Calculated properties

RPBE//rev-vdW-DF2 gives the reaction Al(CH3)* → Al* + CH3* on Al-terminated D023-ZrAl3(110) an activation barrier from the adsorbed reactant of 0.91 eV.
HSE06 at r2SCAN's lattice gives a N dopant on an O site complexed with a Sr dopant on a Hf site (NO–SrHf) in ferroelectric orthorhombic hafnia (charge +1, at a 3-fold site of O, C1 symmetry, local vibrational mode: the only one) (remark: its lab check passed, but had no case like this; the structure may be metastable in r2SCAN) a harmonic wavenumber of 998 cm-1.
rev-vdW-DF2 predicts that the band of the Si-N stretch of NH2 bonded to Si (2 modes per cell) on amorphous Si2N2O with 1.7 NH2, 3.4 OH and 3.4 NH per nm² (1.2 nm² cell) (remark: not checked against measurements; one small patch, and a learned potential made the glass) has an infrared intensity (per cell, field normal to the surface) of 63 km/mol.
r2SCAN ΔSCF on r2SCAN+rVV10 geometries predicts that a surface Si atom (bonded to 3 N, and to N of the adsorbate; 0.2 Å below the adsorbate-free surface's top heavy atom; Si-N 1.63 to 1.79 Å, Si-adsorbate N 1.86 Å) beside intact adsorbed SiH2(NEt2)2 on bare (0001) face of beta-Si3N4 (adsorbate coverage of 0.67 per nm²) (remark: its lab check passed, but had no case like this; the surface is metastable, as it has a lower form; partly dissociated, with a bond stretched by over 18%; at best metastable, as a reacted form is lower) has a core-level Si 2p3/2 binding energy (from the vacuum level of the adsorbate-free surface, calibrated to one measured line) of 106.76 eV, a core-level Si 2p3/2 binding-energy shift (relative to the substrate's own line) of -0.05 eV, an initial-state part of the Si 2p3/2 shift (relative to the substrate's own line) of -0.02 eV and a final-state (screening) part of the Si 2p3/2 shift (relative to the substrate's own line) of -0.03 eV.
ωB97X-D3(BJ) gives the gas-phase reaction ReF6 + HI → ReF5I + HF a Re-F distance (reacting bond in the first reactant) of 1.82 Å, a Re-F Mayer bond order (reacting bond in the first reactant) of 1.07, a Hirshfeld charge on the Re in the first reactant of 0.92 e, a H-I distance (reacting bond in the second reactant) of 1.61 Å and a H-I Mayer bond order (reacting bond in the second reactant) of 0.99.
PBEsol ΔSCF on HSE06 geometries gives a Zn atom (bonded to 2 O at 1.96 to 2.06 Å and 1 Hf at 3.06 Å; 1.5 Å from the defect's centre; 1.0 Å into the amorphous In3GaZn2O8 from the interface) at an O vacancy (charge 0; 0.1 Å into the amorphous HfO2 from the interface) in a stack of amorphous In3GaZn2O8 capped with amorphous HfO2 (remark: atoms' shifts narrowly missed their lab check; one small model of the interface) a core-level Zn 2p binding-energy shift (relative to the mean line inside the amorphous In3GaZn2O8 without the defect) of -0.45 eV, an initial-state part of the Zn 2p shift (relative to the mean line inside the amorphous In3GaZn2O8 without the defect) of 0.33 eV and a final-state (screening) part of the Zn 2p shift (relative to the mean line inside the amorphous In3GaZn2O8 without the defect) of -0.78 eV.
PBE0-D3(BJ)//ωB97X-D3(BJ) gives the gas-phase dissociative electron attachment e⁻ + NbF4(NEtMe) → NbF3(NEtMe)⁻ + F (remark: not checked against measurements) a thermochemical threshold energy at 0 K of 4.56 eV.
r2SCAN predicts that an O atom (bonded to 2 In and 2 Zn; 3.29 Å from the defect) at an O vacancy holding one H (charge +1; as H on metal; the missing O was bonded to 2 In and 2 Zn; nearest metals Zn at 1.8 Å, In at 2.0 Å, In at 2.5 Å, Zn at 2.7 Å and In at 3.5 Å) in amorphous In-Ga-Zn oxide (In:Ga:Zn = 2:1:3) (remark: such values missed their lab check; a learned potential made the glass; the sign means little, as η is near 1) has a quadrupole coupling C_Q of ¹⁷O of -1.77 MHz and a field-gradient asymmetry η of 0.98.
r2SCAN+rVV10 gives the band of the rock of BH2 bonded to two Ge (one mode per cell) at the reacting site after the step BH3(g) → BH2* + H* (at the two atoms of one dimer (bare Ge and bare Ge)) on clean Si(001)-2×1 (2.4 nm² cell) (remark: not checked against measurements; the product may have lower forms) an infrared intensity (per cell, field normal to the surface) of 0.0 km/mol.
PW6B95-D3(BJ)//ωB97X-D3(BJ) predicts that the gas-phase adduct of RuO(NH2)F3 with NH3 preceding protonolysis to RuO(NH2)2F2 and HF (singlet state) (remark: not checked against measurements) has an enthalpy at 298 K relative to the separated reactants of -70.1 kJ/mol.
rev-vdW-DF2 predicts that solid BiNi(thd)2(hfac)3 (molecular crystal in P-1 with Z = 2 in the primitive cell, ordered approximant of a disordered structure) has a mean Ni-O bond length of 2.016 Å, a mean Bi-O bond length of 2.437 Å, a shortest intermolecular F-H contact of 2.36 Å, a shortest intermolecular F-C contact of 3.03 Å, a shortest intermolecular H-H contact of 2.24 Å and a shortest intermolecular Bi-C contact of 4.16 Å.
ωB97M-V/SMD//B3LYP-D4 gives the transition state in the aqueous cleavage of the Mo-O bond of MoO2(OH)-OMoO2OH (a cluster model of MoO3) by water (2 further explicit waters, in pure water, hydrolysis; at this point: Mo-O breaks) a Mo-O Wiberg bond order (bond to the leaving group) of 0.06, an intrinsic atomic orbital charge on the central Mo of 1.95 e and an intrinsic atomic orbital charge on the leaving O of -0.71 e.
r2SCAN on r2SCAN+rVV10 geometries predicts that a surface Mo atom (bonded to O and 10 Mo, and to C and O of the adsorbate; 1.1 Å below the adsorbate-free surface's top heavy atom; one of 3 alike) beside intact adsorbed tricarbonyl(1,3-cyclohexadiene)ruthenium on Mo(110), with half a layer of O in threefold hollows (2×1) (coverage 0.89 per nm²) (remark: a bond of the surface opens) has a Bader charge of Mo (ground state) of 0.61 e, a Bader charge of Mo (with the core hole, counting its charge) of 0.17 e and a range of the initial-state Mo 3d5/2 shifts over the like atoms (highest less lowest) of 0.19 eV.
r2SCAN ΔSCF on r2SCAN+rVV10 geometries gives a surface Ga atom (bonded to 3 As, and to C of the adsorbate; 0.3 Å below the adsorbate-free surface's top heavy atom) beside intact adsorbed MgCp2 on GaAs(110) (clean surface) (adsorbate coverage of 0.74 per nm²) (remark: its lab check passed, but had no case like this; partly dissociated, with a bond stretched by over 18%; its calibration, in a metal, may not carry over) a core-level Ga 2p3/2 binding energy (from the vacuum level of the adsorbate-free surface, calibrated to one measured line) of 1121.75 eV.
HSE06 gives a B dopant on a Si site complexed with a Mg dopant on a Si site (BSi–MgSi) in 4H-silicon carbide (kk configuration on Si sites, total magnetic moment 2 μ_B for q = +1 and 3 μ_B for q = 0) (remark: the spin is unsure; a lower electronic state was found; from an extrapolated curve; such barriers missed their lab check, and real ones can be far lower) a classical capture barrier from the configuration-coordinate curves (electron capture at charge +1) of 0.10 eV.
r2SCAN ΔSCF predicts that Ge on Zr's site next to Ta on Zr's site in monoclinic ZrO2 in P21/c (charge -1, atom: Ge with 3 O at 1.93 to 2.03 Å, part of the defect) (remark: such values missed their lab check) has a core-level Ge 2p binding-energy shift (relative to Ge on Zr's site at charge 0) of -2.04 eV, an initial-state part of the Ge 2p shift (relative to Ge on Zr's site at charge 0) of -2.05 eV and a final-state (screening) part of the Ge 2p shift (relative to Ge on Zr's site at charge 0) of 0.01 eV.
HISS predicts that a P dopant on an O site (PO) in monoclinic gallium(III) oxide (at the O site with 3 Ga neighbors (average distance 1.91 Å), spin moment 0 μB in the +3 charge state and 1 μB in the +2 charge state, with the +3 charge state in a metastable structure) (remark: it has rearranged away from the named sites; one charge is never the lowest (negative U); one vibration describes it poorly; from an extrapolated curve; such values missed their lab check) has a Huang Rhys factor (charge +2, from the geometry of charge +3) of 58.
rev-vdW-DF2 predicts that the reaction AlH(CH3)2* → AlH(CH3)* + CH3* on Al-terminated RuAl(100) precovered with 1.9 chd per nm² (1.61 nm² cell, chd: 1,3-cyclohexadiene) (remark: this method missed its lab check on clean surfaces' barriers) has an activation barrier from the adsorbed reactant of 1.00 eV, a reverse activation barrier from the separately adsorbed products of 0.57 eV and an energy of the transition state relative to the gas-phase reactant of -1.06 eV.
LDA gives an anatase TiO2 supercell of 16 formula units with 1 Sc substituting for Ti and 1 Cl for O (minimum-energy configuration among those examined, at zero applied stress) (remark: the same calculation in r2SCAN+rVV10 missed its lab check; the rutile cell can't hold a distortion that may lower it; these methods wrongly put other TiO2 phases below rutile) an energy relative to the rutile phase of -4.7 meV per formula unit.
r2SCAN+rVV10 gives polar orthorhombic (Pca21) Hf0.25Zr0.75O2 with La on 6.25% of the cation sites and compensating vacancies on 1.56% of the O sites (σ = 0, single SQS configuration, Zr23Hf7La2O63) an effective coordination number of La of 6.6, a mean bond length of La of 2.395 Å, an effective coordination number of Zr of 6.6, a mean bond length of Zr of 2.145 Å, an effective coordination number of Hf of 6.6 and a mean bond length of Hf of 2.127 Å.
RPBE on r2SCAN geometries predicts that vacancy-mediated Cu diffusion in cubic rhodium aluminide in Pm-3m, No. 221 (on the Al sublattice, in a pair with one Al vacancy) (remark: not checked against measurements; activation energies built on it missed their lab check) has a migration barrier (in all three dimensions) of 2.13 eV and a top of the highest hop in which the guest moves (above the lowest guest-vacancy pair) of 2.13 eV.
a mean-field microkinetic model on r2SCAN+rVV10//rev-vdW-DF2 (worse than guessing on published processes) gives thermal ALD of NiSi on Ni/Si-terminated NiSi(111) from Ni(tmeda)Cl2, then SiCl4, then H2 (doses: 10 Pa for 2 s then 100 Pa for 10 s then 100 Pa for 10 s, with 5 s purges, tmeda: tetramethylethylenediamine) (remark: this model missed its lab check; growth from the precursor alone may be false; the model has no sink for the precursor's carbon, so any that stays limits growth; some by-products' volatility is assumed; the precursor may be bound too weakly, as this method favours another spin; no growth of NiSi; that may be false, as this functional puts deposition too far uphill) a net Ni growth per cycle (400 °C) of 0.021 atoms/nm² and a net Si growth per cycle (400 °C) of 0.00 atoms/nm².
DD-r2SCAN predicts that a La dopant on an Al site complexed with an interstitial H atom (La_Al–H_i) in alpha-aluminum oxide (ground-state configuration in each charge state) (remark: not checked against measurements) has a transition level above valence band (+1/-1) of 6.81 eV, a pressure coefficient of the transition level's height above the valence band (+1/-1) of 8 meV/GPa and a pressure coefficient of the transition level's depth below the conduction band (+1/-1) of 42 meV/GPa.
G0W0@ωB97X-D3(BJ)//ωB97X-D3(BJ) gives gaseous Lu(OH)3 (name: trihydroxolutetium) (remark: not checked against measurements) a binding energy of occupied level 1 (counted from the highest, with levels of like energy grouped) of 10.6 eV, a binding energy of occupied level 2 (counted from the highest, with levels of like energy grouped) of 10.9 eV, a binding energy of occupied level 3 (counted from the highest, with levels of like energy grouped) of 11.2 eV, a binding energy of occupied level 4 (counted from the highest, with levels of like energy grouped) of 14.9 eV, a binding energy of occupied level 5 (counted from the highest, with levels of like energy grouped) of 15.1 eV and a binding energy of occupied level 6 (counted from the highest, with levels of like energy grouped) of 15.4 eV.
RPBE on r2SCAN geometries predicts that migration of the Pd interstitial in hexagonal Ta2AlC in P6_3/mmc, No. 194 (remark: not checked against measurements) has a migration barrier (within the (001) plane) of 0.58 eV and a solution energy at the highest saddle (against bulk Pd) of 0.96 eV.
r2SCAN gives an O atom (bonded to 2 Ga and 1 Zn; 3.17 Å from the defect) at interstitial H (charge -1; as a hydroxyl; nearest metals Zn at 2.3 Å, Ga at 2.5 Å, Ga at 3.1 Å, Zn at 3.4 Å and Ga at 3.4 Å) in amorphous Ga-Zn oxide (Ga:Zn = 2:1) (remark: such values missed their lab check; a learned potential made the glass; metals trap two of the electrons) a quadrupole coupling C_Q of ¹⁷O of 5.51 MHz and a field-gradient asymmetry η of 0.64.
rev-vdW-DF2//r2SCAN+rVV10 predicts that the removal of one surface atom as Nb(g) on initially bare NbN(100) after substitution of 7.7 N/nm² by O (0.78 nm² slab cell) (remark: not checked against measurements; a rebuilt layer, which a real surface needn't reach; an upper bound) has a removal energy (at the easiest site found, with any ligands taken from the surface) of 8.67 eV.
PBEsol ΔSCF on r2SCAN+rVV10 geometries predicts that an O atom (in C5H10O2; bonded to C, and to Si of the surface) of reacted tBuCOOH (turned into C6H13O2 (with CH3 from the slab, on Si)) on a-SiO2 capped with 2.1 trimethylsiloxy and 2.1 OH groups per nm² (adsorbate coverage of 0.69 per nm²) (remark: not checked against measurements; one small patch, and a learned potential made the glass; the surface is metastable, as it has a lower form; other products may be lower) has a core-level O 1s binding-energy shift (relative to O bonded to C in gaseous tBuCOOH) of -1.52 eV.
dielectric-dependent range-separated hybrid r2SCAN gives free-standing monolayer 2H-MoS2 with Te replacing S next to a vacancy of S in the opposite S plane (remark: such values missed their lab check) a transition level above valence band (+1/0) of 0.18 eV, a transition level below conduction band (+1/0) of 2.57 eV, a transition level relative to the vacuum level (+1/0) of -6.48 eV, a transition level above valence band (0/-1) of 2.05 eV, a transition level below conduction band (0/-1) of 0.70 eV and a transition level relative to the vacuum level (0/-1) of -4.61 eV.
CCSD(T)//ωB97X-D3(BJ) gives the gas-phase dissociative ionization e⁻ + ZnMe(tBu) → Zn(tBu) + CH3⁺ + 2 e⁻ (remark: not checked against measurements) a thermochemical threshold energy at 0 K of 12.84 eV.
PBEsol on r2SCAN geometries predicts that interstitial Nb in TiSi in Pnma (remark: not checked against measurements; it pushes an atom of Ti off its site) has a solution energy (against bulk Nb) of 5.13 eV.
r2SCAN on HSE06 geometries predicts that Ru at a substitutional site (RuGe) in germanium (at the measured lattice, charge -1, spin 1/2, about C3v symmetry, nucleus: Ge with 1 Ru at 2.37 Å and 3 Ge at 2.45 Å, 2.37 Å from the atom with the most spin) (remark: sensitive to the k-mesh) has a net spin on the atom (in its Voronoi cell) of 0.084 electrons.